We ran AMSET without the carriers' screening of phonons (r2SCAN's bands fitted to HSE06's, with spin-orbit coupling) on LaLi6Sb3 (space group #166) (temperature: 900, bands: hse06, carriers: electrons, doping: 19) and found that its Seebeck coefficient with 10¹⁹ electrons per cm³ at 900 K by AMSET is -142 μV/K, its peak power factor with electrons at 900 K by AMSET is 22.7 μW/(cm K²), its peak power factor with electrons at 900 K by AMSET along the best axis is 33.0 μW/(cm K²), its ratio of the best axis's peak power factor with electrons at 900 K by AMSET to the worst axis's at that doping is 10.8 and its peak figure of merit with electrons at 900 K for an assumed lattice is 0.96.